Compound, Symmetry, Functional, Result
Fe3NiAl4, P4/mmm, r²SCAN + SOC, "orbital moments (spins along c, Ni) 0.003 μB; orbital moments (spins along a, Ni) 0.002 μB"
Li3LaBi2, P-3m1, r²SCAN, quadrupole coupling size (Bi) 33.5 MHz; highest NQR line (Bi) 5.58 MHz